Simulation summary

crystal	space group	system	method	remark	result
(010) As1 Cr1 Pd1 surface	Pnma, No. 62	7.5 Å film	r2SCAN+rVV10	-	density of electronic states g(E) within roughly 0.2 eV on either side of the Fermi level 0.510 states/eV per atom; electron spin polarization in an energy window around E_F 18.40 %; maximum local spin moment 3.589 Bohr magnetons
Al1 In3 P4	R-3m, No. 166	-	PBEsol	-	density of electronic states g(E) within roughly 0.2 eV on either side of the Fermi level 0.487 states/eV per atom
La5 Sn1 Te4	I4/m, No. 87	-	HSE06	-	density of electronic states g(E) within roughly 0.2 eV on either side of the Fermi level 0.468 states/eV per atom
Bi1 Sn2 Sr2	-	(110) slab, about 9 Å thick (on the ordered crystal's own axes), with In for the outermost Sn	r2SCAN	-	density of electronic states g(E) within roughly 0.2 eV on either side of the Fermi level 0.547 states/eV per atom
Co4 Ni1 Pd2 Pt3	P4/mmm, No. 123	-	PBEsol	-	density of electronic states g(E) within roughly 0.2 eV on either side of the Fermi level 1.108 states/eV per atom; electron spin polarization in an energy window around E_F -63.41 %; G_H 114.8 GPa; VRH Young's modulus 296.1 GPa; elastic stiffness c11 436.5 GPa; elastic stiffness c12 108.5 GPa
(110) Co1 Sn4 surface	I41/acd, No. 142	8.7 Å film	PBEsol	-	density of electronic states g(E) within roughly 0.2 eV on either side of the Fermi level 0.484 states/eV per atom
(11-20) Fe1 Ir2 Pd1 surface	R-3m, No. 166	6.7 Å film	vdW-DF	-	density of electronic states g(E) within roughly 0.2 eV on either side of the Fermi level 1.317 states/eV per atom; electron spin polarization in an energy window around E_F 4.70 %; maximum local spin moment 2.934 Bohr magnetons
Ge2 Pd1 Ru1 Sr1	I-4m2, No. 119	-	LDA (VWN)	-	density of electronic states g(E) within roughly 0.2 eV on either side of the Fermi level 0.354 states/eV per atom
Ag2 Au6 Ge1	Cmmm, No. 65	-	r2SCAN	-	density of electronic states g(E) within roughly 0.2 eV on either side of the Fermi level 0.314 states/eV per atom
C1 Ir1 V2	R3m, No. 160	-	HSE06	-	density of electronic states g(E) within roughly 0.2 eV on either side of the Fermi level 0.260 states/eV per atom; mean Fermi velocity ⟨v_F⟩ 4.778 10⁵ m/s
(11-20) Co1 F6 Rh1 surface	R-3, No. 148	7.4 Å film	PBEsol	-	density of electronic states g(E) within roughly 0.2 eV on either side of the Fermi level 0.585 states/eV per atom; electron spin polarization in an energy window around E_F -93.81 %; maximum local spin moment 2.743 Bohr magnetons
(100) Cu5 Rh1 surface	Cmmm, No. 65	3.7 Å film	r2SCAN+SOC	doubtful	density of electronic states g(E) within roughly 0.2 eV on either side of the Fermi level 0.584 states/eV per atom
Mg4RhNi	P4/mmm	(110) surface, 4.4 Å film	TM	-	density of electronic states g(E) within roughly 0.2 eV on either side of the Fermi level 0.650 states/eV per atom
(100) Ge2 Sc1 Y2 surface	P4/mbm, No. 127	10.9 Å film	r2SCAN	-	density of electronic states g(E) within roughly 0.2 eV on either side of the Fermi level 0.801 states/eV per atom
(110) Lu1 Mo1 O6 Ra2 surface	Fm-3m, No. 225	11.8 Å film	r2SCAN	-	density of electronic states g(E) within roughly 0.2 eV on either side of the Fermi level 0.560 states/eV per atom
Ag2 Al1 Ga1 Y1	P4/nmm, No. 129	-	optB88-vdW	-	density of electronic states g(E) within roughly 0.2 eV on either side of the Fermi level 0.547 states/eV per atom
(010) Ni1 P1 S1 surface	Pca21, No. 29	11.0 Å film	r2SCAN+rVV10	-	density of electronic states g(E) within roughly 0.2 eV on either side of the Fermi level 0.505 states/eV per atom
(110) Al1 C2 Hf1 surface	P4/mmm, No. 123	9.0 Å film	r2SCAN+SOC	doubtful	density of electronic states g(E) within roughly 0.2 eV on either side of the Fermi level 0.548 states/eV per atom
(100) In4 Sb1 Te3 surface	I4/mmm, No. 139	6.1 Å film	r2SCAN	-	density of electronic states g(E) within roughly 0.2 eV on either side of the Fermi level 0.270 states/eV per atom
(11-20) F6 Li1 Sr1 Zn1 surface	P312, No. 149	5.1 Å film	HSE06	-	density of electronic states g(E) within roughly 0.2 eV on either side of the Fermi level 0.555 states/eV per atom
Cu2 Ir3	R-3m, No. 166	-	PBEsol	-	density of electronic states g(E) within roughly 0.2 eV on either side of the Fermi level 0.931 states/eV per atom; G_H 131.1 GPa; VRH Young's modulus 341.4 GPa; elastic stiffness c11 540.3 GPa; elastic stiffness c12 200.2 GPa; elastic stiffness c13 166.5 GPa
(101) Al1 Co1 Fe4 surface	P4/mmm, No. 123	10.7 Å film	HSE06	-	density of electronic states g(E) within roughly 0.2 eV on either side of the Fermi level 0.269 states/eV per atom; electron spin polarization in an energy window around E_F -12.49 %; maximum local spin moment 3.289 Bohr magnetons
(10-10) Si1 Zr2 surface	P-62m, No. 189	6.3 Å film	HSE06	-	density of electronic states g(E) within roughly 0.2 eV on either side of the Fermi level 1.075 states/eV per atom
(0001) Ta2 W1 surface	P-3m1, No. 164	8.5 Å film	HISS	-	density of electronic states g(E) within roughly 0.2 eV on either side of the Fermi level 0.730 states/eV per atom
(110) Al3 Mn1 Ni2 surface	P4/mmm, No. 123	4.0 Å film	PBEsol+SOC	-	density of electronic states g(E) within roughly 0.2 eV on either side of the Fermi level 0.652 states/eV per atom; maximum local spin moment 3.055 Bohr magnetons; largest orbital moment magnitude on any atom 0.014 Bohr magnetons
(110) Cu1 Ga1 Zr1 surface	F-43m, No. 216	8.4 Å film	PBEsol	-	density of electronic states g(E) within roughly 0.2 eV on either side of the Fermi level 0.648 states/eV per atom
(11-20) Al2 Ni1 Ti1 surface	P3m1, No. 156	8.4 Å film	HSE06	-	density of electronic states g(E) within roughly 0.2 eV on either side of the Fermi level 0.498 states/eV per atom
Se10 Sn3 Ti2	C2/m, No. 12	two-dimensional structure, 2 layers	HSE06+D3(BJ)	doubtful: the cells may differ in a second way, such as a distortion that only some of them made, so their differences needn't come from the stated change	density of electronic states g(E) within roughly 0.2 eV on either side of the Fermi level 0.164 states/eV per atom
Mo1 Pd3 Pt3	-	(0001) slab, about 9 Å thick (on the ordered crystal's own axes)	BEEF-vdW	-	density of electronic states g(E) within roughly 0.2 eV on either side of the Fermi level 0.891 states/eV per atom
(001) La4 Se5 Y1 surface	I4/m, No. 87	6.0 Å film	r2SCAN	-	density of electronic states g(E) within roughly 0.2 eV on either side of the Fermi level 0.415 states/eV per atom
Cu1 Hf1 Pd1 Ti1	P4mm, No. 99	-	r2SCAN	-	density of electronic states g(E) within roughly 0.2 eV on either side of the Fermi level 0.527 states/eV per atom
Hf2IrSi2	-	(100) film, about 8 Å thick (on the ordered crystal's own axes), with Co for the outermost Ir	r2SCAN	-	density of electronic states g(E) within roughly 0.2 eV on either side of the Fermi level 0.571 states/eV per atom; electron spin polarization in an energy window around E_F 4.80 %; maximum local spin moment 1.410 Bohr magnetons